First-principles data

PET-OMat-S (machine-learned potential) predicts that NbWIr6 (space group P-6m2) has an incompressibility of 313 GPa.
GGA-PBEsol predicts that Cs3AgMoWO8 (space group P3m1) has a lowest zone-center optical phonon frequency (negative if imaginary) of 30.29 1/cm, an average ε∞ of 3.359, a long-wavelength refractive index n∞ averaged over polarisation directions of 1.833 and an extraordinary minus ordinary refractive index of 0.003.
PET-OMat-S (machine-learned potential) predicts that orthorhombic Al2BN2P (space group Imm2, orthorhombic) has a volume of 11.3 Å³ per atom.
GGA-PBEsol predicts that Hf2ZnN (space group P63/mmc) (at 3 GPa) (remark: without LO-TO splitting) has a highest Γ-point phonon frequency of 568 1/cm.
r²SCAN+rVV10 predicts that Hf3ZrZn2In2 (space group I4mm) has a volume of 19.4 Å³ per atom.
PET-OMAD-S (machine-learned potential) predicts that cubic AlLiCs2Cl6 (space group Fm-3m, cubic) has an incompressibility of 24 GPa.
BLYP gives tetragonal TiHfCN (space group I41md, tetragonal) a DOS within ~0.2 eV of EF of 0.308 states/eV per atom.
GGA-PBEsol predicts that hexagonal Zn3Ni2Mg (space group P6/mmm, hexagonal) (on the lattice of MgPd2Zn3) has a DOS within ~0.2 eV of EF of 0.460 states/eV per atom and a maximum spin magnetic moment on a single atom of 0.000 Bohr magnetons.
HSE06+BSE gives monoclinic Al2SrO4 (space group C2, monoclinic) (-0.75% biaxial strain in the (010) plane) a 589 nm refractive index with excitonic contributions included of 1.760. In the lab, unstrained Al2SrO4 (P21) shows a refractive index of 1.663 (at 589 nm, greatest principal value).
GGA-PBEsol gives orthorhombic PtMo2B2 (space group Immm, orthorhombic) a DOS within ~0.2 eV of EF of 0.424 states/eV per atom, a GH of 122.7 GPa, a Young's modulus (Voigt–Reuss–Hill average) of 325.2 GPa, an intraband plasma frequency ωp (isotropic average) of 4.153 eV, a product of resistivity and electron mean free path, averaged over directions of 12.43 10⁻¹⁶ Ω m² and a νH of 0.325.
r²SCAN+rVV10 gives Ti4ZrS5Se5 (space group P3m1) (remark: without LO-TO splitting) a highest Γ-point phonon frequency of 365 1/cm.
PET-OMat-S (machine-learned potential) gives rhombohedral Pb2Ge2STe3 (space group R3m, rhombohedral) (+1.2% biaxial strain in the (0001) plane) (remark: without LO-TO splitting) a highest Γ-point phonon frequency of 195 1/cm.
r²SCAN predicts that monoclinic CaMgBa2Se4 (space group P2/m, monoclinic) has a lowest zone-center optical phonon frequency (negative if imaginary) of 54.97 1/cm, an average ε∞ of 5.315 and a long-wavelength refractive index n∞ averaged over polarisation directions of 2.305.
MACE-MPA-0 (machine-learned potential) predicts that monoclinic AgLa3O6 (space group P2/m, monoclinic) (remark: without LO-TO splitting) has a highest Γ-point phonon frequency of 568 1/cm.
WC gives hexagonal Ti2ScB6 (space group P6/mmm, hexagonal) a calculated bandgap of 0.00 eV.
r²SCAN gives Ta2W2Mo (space group C2/m) a volume of 16.5 Å³ per atom.
GGA-PBEsol gives rhombohedral AlLiC2O6 (space group R-3, rhombohedral) a CBM effective mass of 1.09 m0.
r²SCAN predicts that AlN (space group R3m) has a lowest zone-center optical phonon frequency (negative if imaginary) of 145.0 1/cm, a mean κ_lat (T = 300 K) of 226.7 W/m-K, a κ_lat ⊥ c at room temperature of 251.4 W/m-K and a Tr(κL)/3 at room temperature with zero isotopic mass variance of 227.0 W/m-K. As measured, AlN (2H, P63mc) has a thermal conductivity of 2.85 W/(cm K). As measured, AlN (P63mc) has a thermal conductivity of 170 W/(m K) (packaging material).
r²SCAN predicts that orthorhombic In2Ga2P3Bi (space group Cmm2, orthorhombic) has a lowest zone-center optical phonon frequency (negative if imaginary) of 50.93 1/cm, a mean κ_lat (T = 300 K) of 12.15 W/m-K and a Tr(κL)/3 at room temperature with zero isotopic mass variance of 12.25 W/m-K.
r²SCAN gives tetragonal AlAgSe2 (space group P-4m2, tetragonal) (+0.75% biaxial strain in the (001) plane) a (001) out-of-plane strain of -0.899 %.
r²SCAN gives orthorhombic Ga2ScN3 (space group Imm2, orthorhombic) a CBM effective mass of 0.30 m0.
TASK predicts that rhombohedral KNCO (space group R3m, rhombohedral) has a calculated Eg^dir of 7.772 eV.
DFT-LDA predicts that Fe3Al2Sn (space group P-3m1) has a volume of 12.2 Å³ per atom.
r²SCAN gives Cu2AgZn (space group Pm) (remark: without LO-TO splitting) a highest Γ-point phonon frequency of 222 1/cm.